Relaxed structures from a DFT study of the Ga vacancy at the Ga core of the Frank partial of vacancy type in GaAs (F-43m)

They can include metastable forms and reference structures, such as a clean host or a free molecule. Learned potentials proposed many of the starting structures, and made any amorphous part.

The defect in the dipole's cell (As308Ga307, charge -1), relaxed in r2SCAN:
615
Lattice="21.3215 -21.2769 -1.8854 20.0624 21.2769 1.9412 0 0 16.0337" pbc="T T T"
Ga 29.5 -1.726 -0.094
As 23.968 -11.858 0.047
Ga 26.285 -11.009 0.023
As 26.288 -8.55 0.025
Ga 28.532 -7.57 0.003
As 33.064 -7.439 0.018
Ga 7.865 -6.646 0.042
Ga 35.273 -6.26 0.049
As 21.719 -5.294 0.048
As 28.532 -5.167 0.017
Ga 24.022 -4.513 0.04
As 7.916 -4.175 0.03
As 35.286 -3.736 0.044
Ga 10.279 -3.62 -0.033
Ga 3.356 -2.958 0.029
As 24.086 -2.084 0.018
Ga 26.352 -1.213 0.034
As 3.498 -0.47 0.041
As 37.712 -0.357 0.048
As 19.104 -18.342 0.089
Ga 21.489 -17.574 0.092
As 21.581 -15.109 0.071
Ga 23.937 -14.322 0.058
Ga 16.942 -14.101 0.076
As 17.001 -11.635 0.069
Ga 19.347 -10.94 0.064
Ga 12.429 -10.407 0.076
As 19.382 -8.491 0.061
As 12.447 -7.951 0.088
Ga 21.704 -7.735 0.052
Ga 14.816 -7.389 0.057
As 14.852 -4.958 0.059
Ga 17.2 -4.325 0.062
Ga 30.602 -3.842 0.081
Ga 37.64 -2.854 0.053
As 17.255 -1.907 0.085
Ga 19.577 -1.175 0.055
Ga 12.705 -0.596 0.092
Ga 14.957 2.115 0.217
As 12.599 1.737 0.866
Ga 9.47 7.586 1.785
As 7.356 6.198 1.937
As 14.092 7.655 1.923
As 9.529 10.046 1.868
As 16.309 11.024 1.948
Ga 11.684 11.349 1.905
Ga 27.455 -14.272 2.033
As 27.47 -11.769 2.035
Ga 29.685 -10.604 2.009
As 29.758 -8.144 2.024
Ga 25.151 -7.746 2.038
Ga 31.904 -6.79 2.044
As 25.155 -5.3 2.042
Ga 27.418 -4.37 2.025
As 4.507 -3.839 2.031
Ga 6.896 -3.168 2.033
As 27.723 -1.942 2.042
Ga 22.996 -1.251 2.039
As 7.173 -0.651 2.023
As 34.069 -0.315 2.042
Ga 4.813 0.321 2.02
Ga 38.952 0.453 2.05
Ga 31.864 0.975 2.027
As 4.966 2.825 2.009
As 32.153 3.462 2.02
Ga 7.372 3.619 2.017
Ga 34.535 4.023 2.022
As 25.3 4.353 2.031
As 18.535 4.521 2.046
Ga 27.65 4.906 2.012
Ga 20.825 5.299 2.029
As 34.65 6.512 2.012
As 27.726 7.344 2.002
As 20.844 7.738 1.994
Ga 30.102 7.853 2.006
Ga 23.162 8.462 1.991
Ga 16.338 8.582 1.963
As 30.124 10.313 1.998
As 23.19 10.909 1.978
Ga 25.529 11.59 1.984
Ga 18.614 11.863 1.964
As 25.564 14.041 1.975
As 18.64 14.319 1.953
Ga 20.98 15.098 1.965
As 21.05 17.56 1.957
As 22.677 -18.403 2.101
Ga 17.933 -17.492 2.093
As 25.115 -15.137 2.065
As 18.06 -15.012 2.08
Ga 20.42 -14.272 2.077
As 20.478 -11.808 2.067
As 13.546 -11.34 2.07
Ga 22.814 -11.032 2.055
Ga 15.898 -10.716 2.072
As 22.841 -8.576 2.053
As 15.923 -8.266 2.073
As 8.96 -7.571 2.054
Ga 18.271 -7.618 2.066
Ga 11.31 -6.966 2.062
As 18.299 -5.182 2.069
As 11.327 -4.481 2.068
Ga 20.615 -4.449 2.056
As 31.922 -4.29 2.061
Ga 13.737 -4.114 2.064
Ga 34.072 -2.943 2.051
As 20.686 -2.013 2.06
As 13.71 -1.718 2.073
Ga 16.091 -1.077 2.078
As 22.98 1.179 2.053
As 16.253 1.316 2.096
Ga 25.289 1.945 2.057
Ga 18.521 2.09 2.066
Ga 13.991 5.262 2.127
As 11.565 4.751 2.538
As 12.74 1.499 3.385
As 10.844 6.892 3.662
Ga 12.894 8.283 3.902
As 12.891 10.715 3.915
As 15.152 14.247 3.939
As 17.511 17.597 3.944
As 19.972 20.876 3.947
Ga 26.274 -11.022 4.044
As 26.282 -8.566 4.046
As 12.449 -7.94 4.044
Ga 28.516 -7.568 4.025
As 33.089 -7.484 4.039
As 28.511 -5.177 4.034
Ga 24.016 -4.535 4.05
Ga 30.568 -3.862 4.04
As 35.305 -3.742 4.047
Ga 3.356 -2.962 4.027
Ga 29.512 -1.702 4.028
As 3.503 -0.475 4
Ga 1.163 0.398 3.995
As 30.536 0.485 4.042
Ga 35.359 0.507 4.036
Ga 15.037 2.111 4.031
As 8.55 2.62 4.046
As 35.616 3.042 4.031
Ga 3.745 3.661 3.995
As 28.735 4.098 4.039
As 21.912 4.449 4.041
Ga 31.122 4.465 4.037
Ga 24.218 5.188 4.047
Ga 17.43 5.344 4.048
As 31.208 6.927 4.016
Ga 33.571 7.475 4.018
As 24.272 7.617 4.003
As 17.438 7.777 3.988
Ga 26.613 8.264 3.984
Ga 19.736 8.582 3.999
As 26.644 10.7 3.984
As 19.749 11.031 3.976
Ga 29.017 11.244 3.998
Ga 15.132 11.771 3.95
Ga 22.079 11.783 3.984
As 22.123 14.243 3.972
Ga 24.475 14.961 3.981
Ga 17.469 15.128 3.954
Ga 19.876 18.397 3.955
As 19.105 -18.344 4.101
Ga 21.49 -17.579 4.106
As 21.578 -15.115 4.085
Ga 23.933 -14.331 4.074
Ga 16.94 -14.107 4.081
As 23.96 -11.867 4.063
As 17 -11.642 4.074
Ga 19.345 -10.945 4.072
Ga 12.436 -10.395 4.058
As 19.38 -8.497 4.069
Ga 21.703 -7.747 4.059
Ga 14.814 -7.37 4.083
Ga 7.859 -6.642 4.058
Ga 35.284 -6.268 4.056
As 21.713 -5.305 4.061
As 14.841 -4.934 4.092
Ga 17.194 -4.323 4.076
As 7.902 -4.167 4.062
Ga 37.651 -2.853 4.061
As 24.087 -2.104 4.055
As 17.247 -1.905 4.068
Ga 26.362 -1.258 4.051
Ga 19.563 -1.168 4.058
Ga 12.712 -0.787 4.134
As 37.714 -0.356 4.053
Ga 8.248 0.115 4.148
As 26.393 1.13 4.061
As 19.558 1.263 4.097
Ga 21.859 2.012 4.057
As 15.165 4.505 4.09
Ga 10.27 -3.643 4.175
Ga 11.025 3.095 4.254
As 10.353 -1.223 4.815
Ga 28.611 1.807 4.809
Ga 9.553 7.342 5.787
As 9.592 9.889 5.83
As 7.342 6.161 5.902
As 13.99 7.529 5.939
Ga 11.691 11.304 5.924
As 27.485 -11.786 6.039
Ga 29.714 -10.649 5.96
As 29.773 -8.175 6.006
Ga 31.906 -6.79 6.03
Ga 27.42 -4.364 6.043
As 31.927 -4.291 6.017
As 4.471 -3.853 6.041
Ga 34.088 -2.962 6.047
As 27.739 -1.939 6.034
As 34.13 -0.347 6.046
Ga 4.665 0.342 6.03
Ga 31.928 0.852 6.047
As 4.948 2.827 5.999
As 32.152 3.399 6.027
Ga 7.371 3.611 6.018
Ga 34.521 4.014 6.033
As 25.34 4.336 6.031
Ga 27.672 5.045 6.02
Ga 20.808 5.287 6.045
As 34.647 6.504 6.025
As 27.711 7.445 6.008
As 20.856 7.73 6.001
Ga 30.106 7.875 6.013
Ga 16.249 8.515 5.982
Ga 23.171 8.462 6.012
As 30.132 10.33 6.006
As 23.191 10.908 5.994
As 16.282 10.978 5.962
Ga 25.533 11.575 5.995
Ga 18.592 11.841 5.975
As 25.563 14.031 5.989
As 18.629 14.304 5.963
Ga 20.971 15.09 5.971
As 21.046 17.555 5.962
As 22.689 -18.402 6.114
Ga 17.929 -17.492 6.101
As 25.133 -15.138 6.076
As 18.055 -15.011 6.09
Ga 20.415 -14.271 6.086
Ga 27.49 -14.294 6.051
As 20.475 -11.808 6.077
As 13.535 -11.321 6.076
Ga 22.81 -11.03 6.067
Ga 15.896 -10.73 6.078
As 22.84 -8.574 6.064
As 15.924 -8.285 6.076
Ga 25.149 -7.741 6.052
As 8.972 -7.582 6.061
Ga 18.269 -7.623 6.075
Ga 11.357 -7.096 6.076
As 25.157 -5.296 6.054
As 18.295 -5.19 6.078
As 11.411 -4.667 6.083
Ga 20.611 -4.455 6.07
Ga 13.748 -4.014 6.1
Ga 6.837 -3.169 6.063
As 20.659 -2.021 6.072
As 13.859 -1.569 6.142
Ga 22.974 -1.262 6.072
Ga 16.21 -1.035 6.093
As 6.923 -0.635 6.083
Ga 38.958 0.45 6.06
As 22.941 1.167 6.058
As 16.053 1.369 6.136
Ga 25.222 1.906 6.05
Ga 18.388 2.105 6.085
As 18.506 4.532 6.073
Ga 13.894 5.079 6.077
As 12.101 3.437 6.391
As 10.382 -1.188 7.342
Ga 28.619 1.797 7.285
As 10.698 6.876 7.846
Ga 12.83 8.206 7.94
As 12.873 10.666 7.941
Ga 26.285 -11.01 8.049
Ga 28.536 -7.574 8.024
As 28.544 -5.173 8.032
As 7.916 -4.175 8.048
Ga 30.606 -3.835 7.992
Ga 10.279 -3.62 7.984
Ga 3.356 -2.957 8.047
Ga 26.356 -1.202 8.032
Ga 8.334 0.211 7.963
Ga 1.161 0.4 8.035
As 30.537 0.46 8.035
As 8.58 2.83 8.046
As 35.613 3.037 8.038
Ga 3.766 3.661 8.005
As 28.739 4.106 8.003
As 21.917 4.442 8.044
Ga 31.126 4.467 8.015
Ga 24.231 5.144 8.038
As 31.209 6.928 8.015
Ga 33.568 7.489 8.022
As 24.272 7.587 8.023
As 17.445 7.777 7.983
Ga 26.606 8.256 8.028
Ga 19.74 8.579 7.994
As 26.637 10.692 8.01
As 19.749 11.028 7.981
Ga 29.009 11.236 8.009
Ga 15.111 11.757 7.958
Ga 22.074 11.784 7.991
As 15.145 14.242 7.955
As 22.113 14.24 7.981
Ga 24.461 14.952 7.987
Ga 17.464 15.126 7.964
As 17.511 17.598 7.958
Ga 19.882 18.4 7.966
As 19.996 20.88 7.956
As 19.104 -18.342 8.107
Ga 21.489 -17.574 8.11
As 21.581 -15.11 8.089
Ga 23.937 -14.323 8.078
Ga 16.94 -14.102 8.094
As 23.969 -11.859 8.068
As 16.999 -11.637 8.086
Ga 19.346 -10.941 8.081
Ga 12.425 -10.415 8.093
As 26.29 -8.551 8.055
As 19.382 -8.492 8.079
As 12.444 -7.957 8.105
Ga 21.704 -7.735 8.069
Ga 14.813 -7.393 8.076
As 33.063 -7.441 8.06
Ga 7.865 -6.647 8.059
Ga 35.272 -6.26 8.07
As 21.721 -5.293 8.075
As 14.85 -4.961 8.078
Ga 24.025 -4.512 8.06
Ga 17.198 -4.327 8.086
As 35.284 -3.736 8.071
Ga 37.639 -2.854 8.073
As 24.092 -2.082 8.082
As 17.255 -1.908 8.111
Ga 19.577 -1.175 8.101
Ga 12.704 -0.594 8.109
As 3.498 -0.47 8.059
As 37.709 -0.357 8.066
Ga 35.351 0.503 8.064
As 26.392 1.177 8.056
As 19.565 1.256 8.057
Ga 21.866 2.007 8.067
As 15.108 4.522 8.12
Ga 17.386 5.347 8.082
Ga 29.509 -1.73 8.194
Ga 14.954 2.117 8.235
Ga 10.724 4.371 8.163
As 12.596 1.739 8.883
Ga 9.47 7.586 9.809
As 14.091 7.656 9.945
As 9.529 10.045 9.897
Ga 11.684 11.349 9.934
Ga 29.683 -10.588 10.035
Ga 27.44 -4.275 10.019
As 4.507 -3.838 10.049
As 27.787 -1.828 9.98
As 7.173 -0.651 10.04
Ga 4.813 0.321 10.037
Ga 31.843 0.977 10.048
As 4.966 2.825 10.027
As 32.152 3.46 10.035
Ga 7.372 3.619 10.036
Ga 34.535 4.02 10.041
Ga 27.64 4.897 10.023
Ga 20.824 5.296 10.047
As 7.356 6.198 9.958
As 34.646 6.508 10.028
As 27.716 7.337 10.016
As 20.843 7.736 10.011
Ga 30.096 7.841 10.022
Ga 23.16 8.462 10.015
Ga 16.338 8.583 9.981
As 30.119 10.303 10.015
As 23.188 10.91 9.999
As 16.308 11.024 9.968
Ga 25.527 11.591 10.005
Ga 18.613 11.864 9.982
As 25.563 14.042 9.994
As 18.639 14.32 9.972
Ga 20.979 15.1 9.983
As 21.049 17.561 9.976
As 22.678 -18.403 10.119
Ga 17.934 -17.49 10.11
As 25.116 -15.135 10.084
As 18.062 -15.009 10.097
Ga 20.423 -14.266 10.094
Ga 27.456 -14.269 10.054
As 20.484 -11.8 10.084
As 27.472 -11.764 10.059
As 13.534 -11.358 10.087
Ga 22.819 -11.017 10.073
Ga 15.891 -10.726 10.09
As 22.852 -8.556 10.07
As 15.92 -8.273 10.091
As 29.749 -8.125 10.054
Ga 25.156 -7.701 10.06
As 8.957 -7.578 10.07
Ga 18.271 -7.619 10.085
Ga 11.307 -6.971 10.079
Ga 31.88 -6.744 10.065
As 18.304 -5.183 10.089
As 25.182 -5.241 10.065
As 11.324 -4.486 10.085
Ga 20.623 -4.441 10.088
As 31.863 -4.237 10.061
Ga 13.734 -4.116 10.082
Ga 6.896 -3.168 10.05
Ga 34.041 -2.941 10.066
As 20.715 -2.009 10.091
As 13.704 -1.72 10.09
Ga 16.085 -1.078 10.098
As 34.056 -0.311 10.06
Ga 38.949 0.453 10.068
As 22.981 1.164 10.062
As 16.253 1.315 10.111
Ga 18.524 2.088 10.084
As 25.308 4.286 10.065
As 18.534 4.519 10.063
Ga 13.992 5.263 10.147
Ga 23.051 -1.275 10.179
Ga 25.321 1.845 10.152
As 11.567 4.749 10.557
As 12.74 1.499 11.401
As 10.846 6.891 11.682
Ga 12.894 8.285 11.925
As 12.891 10.719 11.943
Ga 28.496 -7.513 12.043
Ga 3.355 -2.96 12.045
Ga 29.3 -1.639 12.035
As 3.502 -0.474 12.017
Ga 1.162 0.399 12.012
Ga 15.038 2.109 12.046
As 35.617 3.041 12.048
Ga 3.746 3.662 12.013
As 28.692 4.017 12.03
As 31.182 6.892 12.034
Ga 33.555 7.451 12.035
As 24.273 7.598 12.019
As 17.438 7.777 12.005
Ga 26.611 8.25 12.003
Ga 19.735 8.582 12.016
As 26.641 10.69 12.003
As 19.749 11.03 11.993
Ga 29.014 11.236 12.015
Ga 15.132 11.774 11.97
Ga 22.077 11.787 12
As 22.122 14.246 11.989
As 15.15 14.25 11.961
Ga 24.475 14.962 11.999
Ga 17.467 15.128 11.973
As 17.507 17.597 11.966
Ga 19.873 18.398 11.974
As 19.97 20.877 11.965
As 19.106 -18.343 12.118
Ga 21.491 -17.577 12.123
As 21.58 -15.111 12.101
Ga 23.935 -14.325 12.091
Ga 16.942 -14.102 12.097
As 23.962 -11.858 12.079
As 17.006 -11.635 12.091
Ga 26.272 -11.005 12.061
Ga 19.355 -10.929 12.088
Ga 12.43 -10.406 12.076
As 19.4 -8.475 12.085
As 26.278 -8.542 12.062
As 12.444 -7.949 12.061
Ga 21.728 -7.704 12.075
As 33.07 -7.45 12.059
Ga 14.811 -7.376 12.1
Ga 7.858 -6.644 12.075
Ga 35.274 -6.257 12.074
As 21.777 -5.251 12.077
As 28.488 -5.114 12.05
As 14.839 -4.938 12.108
Ga 24.074 -4.356 12.062
Ga 17.192 -4.326 12.092
As 7.901 -4.168 12.079
Ga 30.518 -3.747 12.054
As 35.283 -3.734 12.065
Ga 37.637 -2.853 12.079
As 17.245 -1.907 12.083
As 24.426 -1.905 12.076
Ga 19.565 -1.175 12.074
Ga 12.708 -0.787 12.149
As 37.708 -0.355 12.07
As 30.528 0.473 12.068
Ga 35.351 0.506 12.052
As 26.352 0.804 12.11
As 19.562 1.259 12.111
Ga 21.87 2.004 12.071
As 8.551 2.619 12.064
As 21.91 4.443 12.056
Ga 31.091 4.417 12.05
As 15.167 4.503 12.107
Ga 24.223 5.16 12.059
Ga 17.43 5.343 12.065
Ga 10.269 -3.645 12.192
Ga 8.247 0.115 12.165
Ga 11.026 3.094 12.272
As 10.351 -1.225 12.831
Ga 28.544 1.697 12.82
Ga 9.553 7.347 13.805
As 9.593 9.897 13.849
As 7.344 6.161 13.919
Ga 11.683 11.329 13.942
Ga 29.711 -10.631 13.97
As 29.76 -8.153 14.012
Ga 31.877 -6.743 14.045
Ga 23.026 -1.284 13.962
Ga 4.665 0.342 14.046
Ga 25.229 1.82 14.014
As 4.949 2.827 14.016
As 32.151 3.394 14.045
Ga 7.372 3.611 14.035
Ga 34.521 4.013 14.048
As 25.34 4.281 14.033
Ga 27.665 4.995 14.021
As 34.646 6.504 14.042
As 27.708 7.408 14.02
As 13.993 7.526 13.956
As 20.856 7.728 14.016
Ga 30.1 7.856 14.032
Ga 16.25 8.515 13.999
Ga 23.17 8.462 14.021
As 30.124 10.315 14.022
As 23.19 10.908 14.006
As 16.284 10.978 13.979
Ga 25.533 11.572 14.012
Ga 18.592 11.841 13.992
As 25.563 14.028 14.006
As 18.629 14.304 13.98
Ga 20.971 15.092 13.988
As 21.046 17.556 13.978
As 22.69 -18.401 14.13
Ga 17.93 -17.489 14.117
As 25.134 -15.136 14.091
As 18.058 -15.007 14.105
Ga 20.418 -14.265 14.101
Ga 27.49 -14.29 14.064
As 20.481 -11.799 14.093
As 27.486 -11.78 14.05
As 13.536 -11.321 14.093
Ga 22.815 -11.015 14.082
Ga 15.897 -10.728 14.095
As 22.849 -8.553 14.08
As 15.927 -8.284 14.091
Ga 25.151 -7.697 14.061
As 8.971 -7.584 14.076
Ga 18.273 -7.619 14.089
Ga 11.356 -7.098 14.092
As 18.302 -5.186 14.09
As 25.175 -5.236 14.062
As 11.41 -4.669 14.099
Ga 20.62 -4.445 14.069
Ga 27.428 -4.265 14.07
As 31.864 -4.228 14.051
Ga 13.747 -4.015 14.115
As 4.471 -3.854 14.057
Ga 6.837 -3.169 14.08
Ga 34.06 -2.957 14.068
As 20.687 -2.016 14.075
As 27.799 -1.816 14.124
Ga 16.206 -1.036 14.104
As 6.923 -0.636 14.1
As 34.125 -0.343 14.067
Ga 38.958 0.451 14.075
Ga 31.918 0.85 14.062
As 22.926 1.154 14.083
Ga 18.39 2.103 14.096
As 18.506 4.531 14.088
Ga 13.896 5.077 14.093
Ga 20.809 5.285 14.059
As 13.855 -1.57 14.156
As 16.055 1.367 14.151
As 12.102 3.437 14.409
Ga 28.603 1.78 15.309
As 10.382 -1.188 15.358
As 10.7 6.876 15.86
As 12.875 10.67 15.949
Ga 8.334 0.21 15.979
Ga 3.766 3.662 16.021
As 28.737 4.091 16.021
Ga 31.123 4.462 16.032
Ga 24.23 5.149 16.027
As 31.209 6.924 16.035
Ga 33.567 7.488 16.041
As 24.273 7.59 16.024
As 17.447 7.776 15.999
Ga 12.831 8.208 15.952
Ga 26.611 8.242 16.042
Ga 19.741 8.579 16.01
As 26.639 10.682 16.023
As 19.75 11.027 15.997
Ga 29.008 11.234 16.026
Ga 15.112 11.759 15.973
Ga 22.075 11.783 16.006
As 15.144 14.244 15.966
As 22.114 14.24 15.996
Ga 24.462 14.952 16.003
Ga 17.464 15.126 15.98
As 17.509 17.598 15.971
Ga 19.88 18.4 15.981
As 19.995 20.88 15.972
Ga 1.161 0.4 16.051
As 30.538 0.456 16.061
Ga 35.356 0.504 16.077
As 26.375 1.167 16.071
As 19.562 1.257 16.075
Ga 21.861 2.009 16.077
As 8.581 2.829 16.063
As 35.614 3.039 16.054
As 21.917 4.444 16.061
As 15.111 4.519 16.136
Ga 17.388 5.346 16.097
Ga 10.724 4.372 16.178
